PET-OMAD-S (machine-learned potential) run on B2AsSb (P-4m2) finished: bulk modulus = 114 GPa